rev-vdW-DF2 predicts that the band of the bend of GeH bonded to Ge and two Si (2 modes per cell) at the reacting site after the step SnH4(g) → SnH3* + H* (at the two atoms of one dimer (bare Ge and bare Ge)) on otherwise hydrogen-saturated 2×1 silicon (001) surface (simulation cell of 2.4 nm²) (remark: the product may have lower forms) has a harmonic band position averaged over modes with intensities as weights of 539 1/cm. PBEsol at r²SCAN's lattice predicts that a complex of Hf-site Sc and an interstitial H atom in ordered Hf0.5Zr0.5O2 (Pc, No. 7) (polar orthorhombic phase, Hf and Zr in alternate (001) planes, charge 0, C1 symmetry, local vibrational mode: the highest of 3, mainly a stretch of O-H) has an ω_harm of 3424 1/cm. r²SCAN+rVV10 gives the band of the rock of SiH2 bonded to two Ge (one mode per cell) at the reacting site before the step Cl* + H* → HCl(g) (with both atoms from the first of two neighbouring top atoms that aren't dimerised (SiH-Cl and SiH-H); each site atom also has an outer H) on otherwise H-covered Ge(001)-2×1, with its top layer of Si (simulation cell of 2.6 nm²) a harmonic vibrational wavenumber ν̃ of 377 1/cm and a harmonic frequency of the deuterated isotopologue (D replacing H) of 295 1/cm. ωB97X-D3(BJ) gives gaseous SOCl⁺ (singlet, cation of: chlorooxosulfur) a harmonic wavenumber of normal mode 1 of 3 in order of increasing frequency of 380 1/cm, a harmonic wavenumber of normal mode 2 of 3 in order of increasing frequency of 652 1/cm and a harmonic wavenumber of normal mode 3 of 3 in order of increasing frequency of 1402 1/cm. PBEsol at r²SCAN's lattice predicts that a complex of Hf-site Nb and Hf-site Si in monoclinic HfO2 (P21/c, No. 14) (charge +1, C1 symmetry, local vibrational mode: the highest of 2, mainly a stretch of O-Si) (remark: its lab check passed, but had no case like this) has an ω_harm of 914 1/cm. RPBE at r²SCAN's lattice gives a complex of C-site Cl and an interstitial H atom in 4H-SiC (4H polytype, charge 0, Cs symmetry, local vibrational mode: the highest of 3, mainly a stretch of Si-H) an ω_harm of 2141 1/cm. ωB97X-D3(BJ) gives gaseous AsHF2⁻ (doublet, anion of: difluoroarsine) a harmonic wavenumber of normal mode 1 of 6 in order of increasing frequency of 100 1/cm, a harmonic wavenumber of normal mode 2 of 6 in order of increasing frequency of 220 1/cm, a harmonic wavenumber of normal mode 3 of 6 in order of increasing frequency of 374 1/cm, a harmonic wavenumber of normal mode 4 of 6 in order of increasing frequency of 415 1/cm, a harmonic wavenumber of normal mode 5 of 6 in order of increasing frequency of 988 1/cm and a harmonic wavenumber of normal mode 6 of 6 in order of increasing frequency of 2183 1/cm. HSE06 at r²SCAN's lattice gives an interstitial F atom in ZnGaInO4 (P2/m, No. 10) (Ga and Zn ordered in rows, charge -1, Cs symmetry, local vibrational mode: the 3rd highest of 3, mostly of atoms other than the defect's F) (remark: its lab check passed, but had no case like this; may lie within the host's longitudinal optical band) an ω_harm of 733 1/cm.